Computed values

r²SCAN gives Y₃Ru₃Ga (space group Cmcm, #63) a width of hyperbolic range of 0.00 eV and a mean interband ε2 from 800 to 2500 nm of 38.
r²SCAN gives Ca3MgZn3 (space group P21/m) a width of hyperbolic range of 0.00 eV and a mean interband ε2 from 800 to 2500 nm of 36.
r²SCAN predicts that CrNi3Sb4 (space group P-3m1) has a width of hyperbolic range of 0.00 eV and a mean interband ε2 from 800 to 2500 nm of 35.
r²SCAN gives Sr₃Pt₄In₄ (space group Immm, #71) a width of hyperbolic range of 0.00 eV and a mean interband ε2 from 800 to 2500 nm of 34.
r²SCAN gives Pd2AgAl8 (space group C2/m) a width of hyperbolic range of 0.00 eV and a mean interband ε2 from 800 to 2500 nm of 43.
r²SCAN predicts that ordered CaZn₂In₁.₅Ga₀.₅ (space group P4̄m2, #115) has a width of hyperbolic range of 0.00 eV and a mean interband ε2 from 800 to 2500 nm of 18.
r²SCAN predicts that CaHfRh4Si4 (space group P4/mmm) has a width of hyperbolic range of 0.00 eV and a mean interband ε2 from 800 to 2500 nm of 40.
r²SCAN predicts that La₄Ni₂In₃ (space group P2/m, #10) has a width of hyperbolic range of 0.00 eV and a mean interband ε2 from 800 to 2500 nm of 38.